{"formula": "CuPt-ordered In2AsSb (11-20)", "case": "6.7 Å film", "xc": "SevenNet-0 (machine-learned potential)", "surface formation energy [J m⁻²]": 0.3}
{"formula": "K6Au2Si5Ge3", "sg": "Pm", "xc": "PET-MAD-S 1.6 (machine-learned potential)", "atomic volume [Å³ per atom]": 30}